Calculated properties

At the ωB97X-D3(BJ) level, the gas-phase oxidative addition Ru(acac)2(CO) + CH3OH → RuH(CH3O)(acac)2(CO) (acac: acetylacetonate) shows a Hirshfeld partial charge on the Ru atom of the first reactant of 0.49 e, a d(O–H) of the reacting bond in the second reactant of 0.96 angstrom, an O-H Mayer BO (reacting bond, reactant 2) of 0.98 and a net atomic charge of O in the second reactant from Hirshfeld analysis of -0.26 e.
According to ωB97X-D3(BJ), the gas-phase addition reaction of RuOF4 with HF giving Ru(OH)F5 has a Hirshfeld partial charge on the Ru atom of the first reactant of 1.00 e, a d(H–F) of the reacting bond in the second reactant of 0.93 angstrom and a H-F Mayer BO (reacting bond, reactant 2) of 0.97.